Computed values

dhcp La / PBE+D3 / bulk modulus: 26 GPa; vs observed: bulk modulus = 27.9 GPa (α, dhcp)
Zn2MoO4(SeO3) (P2_1, #4), with r2SCAN cell and atomic positions / QSGW / calculated band gap: 7.41 eV